First-principles data

According to GGA-PBEsol, interstitial oxygen in a stack of amorphous HfO₂ sandwiched between TaN(001) electrodes with 4.8 more O atoms per nm² (2.2 Å from the outermost atomic plane of the electrode at interface 1, 8.0×10¹³ cm⁻²) (remark: one site in one model; not checked against measurements) has an E_f at the electrode's EF (O₂ molecule reference) of -3.22 eV.
At the DFT-LDA level, a bilayer of WSSe (Se-W-S from the bottom) on WSe2 sliding from AbA BcB to AbA CaC stacking (sites lettered from the bottom, anions in capitals, strained to a common lattice) (remark: not checked against measurements; the LDA lacks long-range dispersion) shows an interlayer binding energy for AbA CaC stacking of 12.28 meV/Å².
At the PBE0-D3(BJ)//ωB97X-D3(BJ) level, the gas-phase dissociative ionization e⁻ + In(allyl)3 → In(allyl)2⁺ + allyl + 2 e⁻ (remark: not checked against measurements) shows a thermochemical onset at 0 K of 7.76 eV.
According to B3LYP-D4/C-PCM, the second transition state in the aqueous cleavage of the Si-O bond of Si(OH)3-OSiH3 (a cluster model of SiO2) by HF with HCl (3 further explicit waters, etchant at 1 mol/L, its parts already together, associative path; at this point: H transfer) has a Si–O distance to the leaving group of 1.824 angstrom and a magnitude of the imaginary vibrational frequency of 553 cm-1.
According to rev-vdW-DF2, Ti(C₂H₅)F₃* on Al-terminated Al₃Ti(110) (remark: this method missed its lab check) has an energy of formation from Ti(s), CH₄(g), HF(g) and H₂(g) of -5.10 eV.
According to HSE06-D3(BJ)//r²SCAN+rVV10, the etch step (*Si)GeF3 + HF(g) → *SiH + GeF4(g) (HF breaking the last Ge-Si back bond; once the site has reacted with 2 F2; Ge in place of the reacting Si atom) on (2×1) Si(100) with F on every dimer atom, one each (periodic surface cell, 1.18 nm² in area) (remark: not checked against measurements) has an adsorption energy of the reactant in the initial state, negative when bound of -0.29 eV, a reaction energy from the separated reactants to the separated products of 0.09 eV, an energy change from the separated reactants to the products as adsorbed, desorption not included of -0.32 eV and a desorption energy (E_des) of the gas-phase product of 0.41 eV.
According to rev-vdW-DF2//r²SCAN+rVV10, the reaction [C6H5S]* + HfCl4 → Cl* + [C6H5S]HfCl3 at a full inhibitor layer of benzenethiol (bound by PhSH + OH* → C6H5S* + H2O; 4.2 per nm²), less one molecule per cell, on amorphous HfO₂ surface bearing 6.7 OH groups per nm² (1.19 nm² of surface per supercell) (remark: not checked against measurements; in the adsorbed product the ligand only bridges to the surface; one patch of a glass that a learned potential made) has a reaction energy to the adsorbed products, relative to the separated reactants of -0.78 eV.
According to r²SCAN, a Ga-for-Al substitution in YAl₃N₄ (No. 8) (ordered alloy, Wyckoff position 2a, coordinated by 4 N at an average distance of 1.96 Å) has a Q_Bader(Ga), q = 0 of 1.55 e.
According to optB86b-vdW on r²SCAN geometries, Al vacancy hopping in RuAl (No. 221) (diffusion of a constituent element) (remark: not checked against measurements; a structure wasn't relaxed in its final electronic state; activation energies built on it missed their lab check) has a barrier to long-range 3D migration of 2.97 eV.
At the ωB97M-V/C-PCM//B3LYP-D4 level, the aqueous cleavage of the Si-N bond of Si(OH)3-NHSiH3 (a cluster model of silicon nitride) by H2O2 (keeping its O-O bond) (3 extra explicit H2O, [etchant] = 1 M, associative pathway) (remark: this method missed its lab check; in ωB97M-V/SMD it lies below a neighboring minimum, so is no barrier from that side) shows an activation free energy ΔG‡ from the isolated reactants to TS1 at 25 °C (H transfer with formation of the Si-O bond) of 92.1 kJ mol⁻¹ and a ΔG of TS2 vs. separated reactants (H transfer, 25 °C) of 85.3 kJ mol⁻¹.
According to rev-vdW-DF2, Si-terminated Mo₃Si(110) with one Mo atom 1.5 Å below the surface replaced by S (S moves off-site on relaxation) has a signed vertical distance of S above the clean slab's top atoms of -0.30 angstrom, a distance of S from the ideal lattice position of 1.23 angstrom, a S–Si NN distance of 2.40 angstrom, a S–Mo NN distance of 2.54 angstrom, a q_Bader(S) of -0.95 e and a Δr_max (host atoms) of 0.23 angstrom.
According to RPBE on r²SCAN+rVV10 geometries, (001)-oriented polar orthorhombic Hf₀.₅Zr₀.₅O₂ (space group Pca2_1) between short-circuited (110)-oriented tungsten electrodes (thickness 8 cation layers, ordered alloy, bcc-W strained to the film's in-plane lattice, single domain, abrupt interfaces, cubic fluorite as the polarization reference, top interface enriched by 1/2 H per outermost cation, polarization pointing down) (remark: not checked against measurements) has an electric field across the film thickness (negative when opposing the polarisation) of 0.4 MV/cm.